Simulation summary

formula & symmetry & system & experiment & functional & remark & result \\
\hline
Na2MgSiO4 & Pc, No. 7 & - & - & HSE06 & without LO-TO splitting & highest Γ-point phonon frequency 957 cm^-1 \\
Ga2S5 & C2/c, No. 15 & - & - & HSE06+D3 & - & total magnetic moment per atom 0.00 μB/atom \\
LaIrSn & P-62m, No. 189 & - & - & r2SCAN & - & ρ 10.80 g/cm^3; E_compound − E_competing phases -57 meV/atom; cohesive energy 5.66 eV per atom; density of states at the Fermi energy 0.70 per eV per atom \\
AuPb2Sn & I-42m & (001) surface & - & r2SCAN+rVV10 & - & work function 3.95 eV \\
TlDy3Te2 & Immm, No. 71 & temperature: 300 & - & Boltzmann equation in the hybrid HSE06 & without scattering by electrons; metallic, and in good metals electrons carry most of the heat; the lattice part leaves out scattering by electrons, so may be too high & average κ_L at room temperature (HSE06, BTE) 9.61 W/mK; smallest principal value of the HSE06 BTE lattice thermal conductivity tensor at room temperature 7.10 W/mK; lattice thermal conductivity anisotropy ratio κ_max/κ_min at room temperature (BTE, HSE06) 2.00 \\
Ti2TaSn & Fm-3m & - & - & r2SCAN & - & G 47 GPa; tensile modulus 126 GPa \\
Ce6HoO12 & R-3, No. 148 & - & - & r2SCAN & - & K_0 152 GPa \\
CF4 phase II(31-2) surface & - & - & - & r2SCAN+rVV10 & - & γ_surf 0.10 J/m2 \\
Cr3Te4 & C2/m & - & - & r2SCAN+DMFT at 600 K with a fixed double counting, paramagnetic, with an assumed rate for phonons & - & DMFT resistivity at 600 K 373 micro-ohm cm; DMFT Seebeck coefficient at 600 K -7.4 uV/K \\
In2TeO6 & P321, No. 150 & - & - & HSE06, of the electrons alone, at long wavelengths & - & refractive index anisotropy (Δn) 0.050; refraction index 1.943 \\
chalcopyrite LiInSe2 & - & - & LiInSe2 (Pna21): band gap = 2.86 eV, band gap = 2.83 eV (298 K); LiInSe2 (orthorhombic, Pna21): density = 4.47 g/cm³ & HSE06+D3 & - & calculated E_g^dir 2.72 eV; calculated band gap including spin-orbit coupling 2.59 eV; ρ 4.70 g/cm^3; E_compound − E_competing phases -46 meV/atom \\
Cu2ZnSnTe2Se2 & C2, No. 5 & - & - & r2SCAN & - & total magnetic moment per atom 0.00 μB/atom \\
MgSc2S3 & I4/mmm, No. 139 & - & - & r2SCAN & - & width of the transparency window above the lowest plasmon 1.04 eV; hyperbolic bandwidth 0.85 eV; C* value in CIELAB colour space 54; L* colour parameter 68.9; a* (CIE 1976 L*a*b*) 4; b* component in CIE L*a*b* color space 54 \\
MgSc2Te4 & Fd-3m, No. 227 & - & - & HSE06 & - & calculated E_g^dir 1.16 eV; calculated band gap including spin-orbit coupling 0.84 eV \\
dolomite-type BaTi(BO3)2 & - & - & - & HSE06 & - & calculated E_g^dir 4.36 eV; calculated band gap including spin-orbit coupling 4.34 eV; ρ 4.16 g/cm^3; E_compound − E_competing phases 1 meV/atom \\
MgCd2Se2S & Cmc21 & - & - & r2SCAN+rVV10 & - & G 16 GPa; tensile modulus 43 GPa \\